Computed values

Crystal; Space group; Case; Functional; Remark; Result; measured
Cd2KCsOSe2; Cm, No. 8; -; r2SCAN+D3(BJ); -; "mean high-frequency relative permittivity 4.620; polarization-averaged long-wavelength refractive index 2.149"; -
ordered Mg0.5Cd0.25Zn0.25S; P-42m, No. 111; -; GGA-PBEsol; -; "mean high-frequency relative permittivity 5.051; polarization-averaged long-wavelength refractive index 2.248; linear birefringence (e-ray index minus o-ray index) -0.033"; -
YHOSe; P2_1/m, No. 11; -; r2SCAN+D3(BJ); -; "mean high-frequency relative permittivity 4.995; polarization-averaged long-wavelength refractive index 2.235"; -
Zn4BeSe3Te2; Imm2, No. 44; -; GGA-PBEsol; doubtful; "mean high-frequency relative permittivity 7.869; average lattice thermal conductivity at 300 K 10.71 W/m·K; isotopically pure lattice thermal conductivity κ_pure at 300 K, averaged over x, y and z 11.16 W/m·K; polarization-averaged long-wavelength refractive index 2.805"; -
ordered Mg0.25Cd0.75S0.75Se0.25; P3m1, No. 156; (0001)-plane biaxial strain: +1.2%; GGA-PBEsol; doubtful; "mean high-frequency relative permittivity 5.935; polarization-averaged long-wavelength refractive index 2.436"; -
ZnMgCdTe3; Cc, No. 9; -; r²SCAN; -; "mean high-frequency relative permittivity 6.616; polarization-averaged long-wavelength refractive index 2.572"; -
Hg3K3Rb3Te2Se; Imm2, No. 44; P = 3 GPa; GGA-PBEsol; -; "mean high-frequency relative permittivity 7.388; polarization-averaged long-wavelength refractive index 2.718"; -
ordered Ba1.5Sr0.5HfSe2S2; P1, No. 1; -; r²SCAN; -; "mean high-frequency relative permittivity 4.615; polarization-averaged long-wavelength refractive index 2.148"; -
PbSnCaTe3; Imm2, No. 44; -; GGA-PBEsol; doubtful; "mean high-frequency relative permittivity 20.12; polarization-averaged long-wavelength refractive index 4.485"; -
Cu2ScNaCl6; R-3, No. 148; -; GGA-PBEsol; -; "mean high-frequency relative permittivity 4.055; polarization-averaged long-wavelength refractive index 2.014"; -
CuNa2CsS2; I4/mmm, No. 139; -; r2SCAN+D4; -; "mean high-frequency relative permittivity 3.517; polarization-averaged long-wavelength refractive index 1.875; linear birefringence (e-ray index minus o-ray index) 0.145"; -
hexagonal CdTe; -; -; GGA-PBEsol; doubtful; "mean high-frequency relative permittivity 8.665; polarization-averaged long-wavelength refractive index 2.944"; "CdTe (F-43m): refractive index 2.69 (at 5000 nm); CdTe (phase not stated): electronic permittivity 7.2 (80 K)"